Calculated properties

crystal & case & method & density of states N(E) averaged over approximately E$_F$ ± 0.2 eV [states/eV per atom] \\
\hline
1T-TaS$_2$ & ultrathin sheet, 1 layer & PBEsol & 0.497 \\